Simulation summary

formula & case & theory & remark & energy of reactive adsorption from the gas phase, negative for exothermic adsorption [eV] \\
\hline
Si2H6 adsorbed on TiN(111), with a full layer of O in the places of the next N & coverage 1.08 per nm², reacted: split into 2 × SiH3 (on O), 1 Si-Si bond opened & r²SCAN+rVV10 & not checked against measurements; an idealized termination; other products may be lower & -1.67 \\
B$_{2}$H$_{6}$ on a fluorinated monoclinic HfO$_{2}$(001) slab with 7.6 F in bridging sites per nm² & coverage 0.95 per nm², reacted: 1 of its B on 1 O, 1 of its B on 1 Hf, 1 of its H on 1 Hf, rearranged, and in the adsorbate 1 B-H bond opened & rev-vdW-DF2//r²SCAN+rVV10 & not checked against measurements; one of several forms of this termination; the surface is metastable, as it has a lower form; other products may be lower & -0.71 \\
HCl/RuO$_{2}$(110) adsorption system with a bare substrate & coverage 0.85 per nm², reacted: split into Cl (on Ru) and H (on O), 1 Cl-H bond opened & RPBE & the same calculation in r2SCAN+rVV10 missed its lab check; the slab's magnetism is unchecked & -1.43 \\
SiH3(NMe2) adsorbed on hydroxylated wurtzite ZnO(10-10), with 3.0 terminal OH, 3.0 bridging OH and 3.0 H2O per nm² & coverage 0.75 per nm², reacted: SiC2H10N (with H from the surface, on O) & r²SCAN+rVV10 & not checked against measurements; other products may be lower & -0.82 \\
SiH3(NMe2) adsorbed on bare RuAl(110) & coverage 1.00 per nm², reacted: split into SiC2H7N (on Al and Ru) and 2 × H (on Ru), 2 Si-H bonds opened & rev-vdW-DF2 & the same calculation in r2SCAN+rVV10 missed its lab check; other products may be lower & -3.61 \\
BCl3 adsorbed on amorphous Al2O3 with 7.2 F per nm² & coverage 0.90 per nm², reacted: split into BCl2 (on O) and Cl (on Al), 1 B-Cl bond opened & rev-vdW-DF2//r²SCAN+rVV10 & not checked against measurements; one small patch, and a learned potential made the glass; the surface is metastable, as it has a lower form; other products may be lower & -1.87 \\
SiH$_{2}$ on clean W(110) & coverage 0.88 per nm², reacted: split into Si (on W) and 2 × H (on W), 2 Si-H bonds opened & RPBE & the same calculation in r2SCAN+rVV10 missed its lab check; other products may be lower & -4.59 \\
clean alpha-phase MoO$_{3}$(010) substrate after SiH$_{2}$Cl$_{2}$ adsorption & coverage 0.77 per nm², reacted: split into SiHCl2 (on O) and H (on O), 1 Si-H bond opened & rev-vdW-DF2//r²SCAN+rVV10 & not checked against measurements; electrons probably enter the slab's conduction band, so it's sensitive to the cell and method; other products may be lower & -1.87 \\
TMA adsorbed on Cl-terminated Si(111) with one Cl per outermost Si atom & coverage 0.87 per nm², reacted: split into AlC2H6Cl (with Cl from the surface, unbound) and CH3 (on Si), 1 Al-C bond opened & r²SCAN+rVV10 & not checked against measurements; counts from the monomer, though the vapour can be largely dimers; other products may be lower & -1.47 \\
C$_{2}$H$_{4}$ on an amorphous SiO$_{2}$ film surface with [OH] = 4.1 nm⁻² & coverage 0.69 per nm², reacted: 1 of its C on 1 Si, 1 of its C on 1 O, inserted into a surface bond, and in the surface 1 Si-O bond opened & ωB97M-V//r²SCAN+rVV10 & the same calculation in r2SCAN+rVV10 missed its lab check; one small patch, and a learned potential made the glass; the surface is metastable, as it has a lower form; other products may be lower & -0.47 \\
AlMe2Cl adsorbed on bare amorphous InGaZnO4 & coverage 0.86 per nm², reacted: split into AlCH3Cl (on O) and CH3 (on O), 1 Al-C bond opened & HSE06-D3//r²SCAN+rVV10 & not checked against measurements; one small patch, and a learned potential made the glass; counts from the monomer, though the vapour can be largely dimers; other products may be lower & -3.85 \\
Ta(NtBu)(NEt2)3 adsorbed on β-Si3N4(0001) with 6.0 OH and 6.0 NH per nm² & coverage 0.67 per nm², reacted: TaC16H40N4 (with H from the surface, unbound) & RPBE-D3//r²SCAN+rVV10 & not checked against measurements; the surface is metastable, as it has a lower form; other products may be lower & -1.38 \\
H$_{2}$O on clean Mo(110) & coverage 0.89 per nm², reacted: split into OH (on Mo) and H (on Mo), 1 O-H bond opened & vdW-DF2 & the same calculation in r2SCAN+rVV10 missed its lab check; other products may be lower & -1.84 \\
Hf(MeCp)2Me(OMe) adsorbed on Ru(0001), with a quarter layer of O in hcp hollows (2×2) & coverage 0.57 per nm², reacted: split into HfC13H17O (on O) and CH3 (on Ru), 1 Hf-C bond opened & vdW-DF2 & not checked against measurements; other products may be lower & -1.88 \\
ClF$_{3}$ adsorbate on a clean TiO$_{2}$(101) substrate (anatase phase) & coverage 0.86 per nm², reacted: split into F2Cl (on O) and F (on Ti), 1 Cl-F bond opened & HSE06-D3//r²SCAN+rVV10 & not checked against measurements; other products may be lower & -1.26 \\
WOCl$_{4}$ on clean Co(0001) & coverage 1.19 per nm², reacted: split into WOCl3 (on Co) and Cl (on Co), 1 W-Cl bond opened & vdW-DF2 & the same calculation in r2SCAN+rVV10 missed its lab check; other products may be lower & -2.17 \\
SOCl$_{2}$ on clean Ir(111) & coverage 0.98 per nm², reacted: split into SO (on Ir) and 2 × Cl (on Ir), 2 S-Cl bonds opened & vdW-DF2 & the same calculation in r2SCAN+rVV10 missed its lab check & -3.24 \\
CH$_{3}$/H/Si$_{0.5}$Ge$_{0.5}$(100)-(2×1) with 1 ML H, i.e. one H per surface dimer atom & coverage 0.82 per nm², reacted: CH4 (with H from the surface, unbound) & RPBE-D3//r²SCAN+rVV10 & not checked against measurements; one random arrangement of the alloy; other products may be lower & -1.80 \\
SiMe3(NMe2) adsorbed on bare GaN(10-10) & coverage 1.01 per nm², reacted: split into SiC4H12N (on Ga and N) and CH3 (on Ga), 1 Si-C bond opened & r²SCAN+rVV10 & not checked against measurements; other products may be lower & -3.62 \\
NF$_{3}$ on clean Ti(0001) & coverage 0.84 per nm², reacted: split into N (on Ti) and 3 × F (on Ti), 3 F-N bonds opened & vdW-DF2 & the same calculation in r2SCAN+rVV10 missed its lab check; other products may be lower & -18.62 \\
HI adsorbed on bare NiAl(110) & coverage 1.08 per nm², reacted: split into I (on Al and Ni) and H (on Ni), 1 I-H bond opened & vdW-DF2 & the same calculation in r2SCAN+rVV10 missed its lab check; other products may be lower & -1.19 \\
AlMe2Cl on clean AlN(10$\bar{1}$0) & coverage 1.08 per nm², reacted: split into AlCH3Cl (on Al and N) and CH3 (on Al), 1 Al-C bond opened & RPBE-D3//r²SCAN+rVV10 & not checked against measurements; counts from the monomer, though the vapour can be largely dimers; other products may be lower & -3.50 \\
ZrCl$_{4}$ on Ge(100)(2×1) with a single OH and a single H on each dimer, the OH groups aligned on one side of the row & coverage 0.78 per nm², reacted: split into ZrOHCl3 (with OH from the surface, on O) and Cl (on Ge), 1 Zr-Cl bond opened & ωB97M-V//r²SCAN+rVV10 & not checked against measurements; other products may be lower & -1.90 \\
F$_{2}$ on the (0001) face of hydroxylated hexagonal La$_{2}$O$_{3}$ with 10.0 OH/nm² & coverage 0.83 per nm², reacted: split into 2 × F (on La), 1 F-F bond opened & rev-vdW-DF2//r²SCAN+rVV10 & not checked against measurements; one of several forms of this termination; the surface is metastable, as it has a lower form & -5.63 \\